Simulation summary

1. aqueous half-reaction [RuO2(H2O)4]²⁺ + 2 e⁻ ⇌ [Ru(OH)4(H2O)2]: r²SCAN-D4/SMD//B3LYP-D4 with 12 explicit outer waters (remark: the method's mean absolute error on like measurements is 0.30 V) standard reduction potential vs SHE 1.10 V
2. NaAg2 (space group Fd-3m), relaxed using the r2SCAN functional: r²SCAN + Boltzmann transport with a constant relaxation time (remark: this method missed its lab check on Hall coefficients for a constant mean free path) ordinary weak-field Hall coefficient at 295 K (negative if electron-like) -1.07 ×10⁻¹⁰ m³/C
3. [Co(H2O)6]²⁺ + CH4N2O ⇌ [Co(CH4N2O)(H2O)5]²⁺ + H2O in water, ligand, in any protonation state: urea: r²SCAN-D4/SMD//B3LYP-D4 with no outer waters (remark: the same calculation in ωB97M-V/SMD missed its lab check; the method's mean absolute error on like measurements is 8.8 log units) log10 of the binding constant at 25 °C 0.8
4. bare Ru(0001), Si atom (bonded to N and 3 C) of intact adsorbed SiMe3(NMe2), coverage 0.99 per nm²: r²SCAN on r²SCAN+rVV10 geometries Bader charge of Si (ground state) 2.84 e